Calculated properties

| Formula | Symmetry | Case | Theory | Substitutional energy [eV] |
|---|---|---|---|---|
| In1 La3 Mg2 | C2/m | tin incorporated on the indium sublattice (SnIn), 1 out of 4 | DFT-r2SCAN | -0.54 |